GdNi2Zn3 (P6/mmm); r2SCAN (remark: the magnetic order is undecided); maximum on-site magnetic moment: 7.14 μB; magnetization: 0.98 T; absolute DOS spin polarization at EF: 13 %; energy by which FM order is favored over the best competing order: 3 meV per magnetic atom
Cs3Na(O2)4 (#121); r²SCAN+rVV10; maximum on-site magnetic moment: 0.33 μB; magnetization: 0.00 T; energy by which FM order is favored over the best competing order: -2 meV per magnetic atom
K2MoF5 (#62); r²SCAN+rVV10; maximum on-site magnetic moment: 1.62 μB; magnetization: 0.00 T; energy by which FM order is favored over the best competing order: -39 meV per magnetic atom
Bi2Ru2O7 (Fd-3m); r2SCAN; maximum on-site magnetic moment: 0.97 μB; magnetization: 0.00 T; absolute DOS spin polarization at EF: 0.00 %; energy by which FM order is favored over the best competing order: -79 meV per magnetic atom
Rb2LiFeF6 (#225); r²SCAN+U; maximum on-site magnetic moment: 4.09 μB; magnetization: 0.00 T; energy by which FM order is favored over the best competing order: -1 meV per magnetic atom
Cu8Pt(BC4N4)7(CN)4 (P-42m); r2SCAN (remark: the magnetic order is undecided); maximum on-site magnetic moment: 0.15 μB; magnetization: 0.01 T; absolute DOS spin polarization at EF: 60 %; energy by which FM order is favored over the best competing order: 1 meV per magnetic atom
Sr3NiRhO6 (R-3c); r2SCAN (remark: the magnetic order is undecided); maximum on-site magnetic moment: 1.52 μB; magnetization: 0.08 T; absolute DOS spin polarization at EF: 100 %; energy by which FM order is favored over the best competing order: -11 meV per magnetic atom
FeZn6 (Fm-3m); r2SCAN; maximum on-site magnetic moment: 2.32 μB; magnetization: 0.00 T; absolute DOS spin polarization at EF: 0.00 %; energy by which FM order is favored over the best competing order: -10 meV per magnetic atom
La16Ni7FeIr8O48 (#2); r²SCAN+U (remark: the magnetic order is undecided); maximum on-site magnetic moment: 3.91 μB; magnetization: 0.02 T; absolute DOS spin polarization at EF: 100 %; energy by which FM order is favored over the best competing order: -7 meV per magnetic atom
Ba2InIrO6 (P-3m1); r2SCAN (remark: the magnetic order is undecided); maximum on-site magnetic moment: 0.86 μB; magnetization: 0.16 T; absolute DOS spin polarization at EF: 100 %; energy by which FM order is favored over the best competing order: 2 meV per magnetic atom
Fe2Co2Al (I4/mmm); r2SCAN (remark: the magnetic order is undecided); maximum on-site magnetic moment: 2.94 μB; magnetization: 1.57 T; absolute DOS spin polarization at EF: 1 %; energy by which FM order is favored over the best competing order: 1 meV per magnetic atom
CuMnVO4 (Cmcm); r²SCAN+U; maximum on-site magnetic moment: 4.21 μB; magnetization: 0.00 T; energy by which FM order is favored over the best competing order: -7 meV per magnetic atom
Lu12Ta3TcO28 (C2); r2SCAN (remark: the magnetic order is undecided); maximum on-site magnetic moment: 1.03 μB; magnetization: 0.04 T; energy by which FM order is favored over the best competing order: 0.0 meV per magnetic atom
Y3Si2 (#127); r2SCAN (remark: the magnetic order is undecided); maximum on-site magnetic moment: 0.12 μB; magnetization: 0.07 T; absolute DOS spin polarization at EF: 16 %
MnIr3Al4 (Pmmm); r2SCAN; maximum on-site magnetic moment: 3.10 μB; magnetization: 0.31 T; absolute DOS spin polarization at EF: 10 %; energy by which FM order is favored over the best competing order: 28 meV per magnetic atom
Ti6AuSb (Pm-3); r2SCAN (remark: the magnetic order is undecided); maximum on-site magnetic moment: 0.21 μB; magnetization: 0.00 T; absolute DOS spin polarization at EF: 0.00 %; energy by which FM order is favored over the best competing order: -1 meV per magnetic atom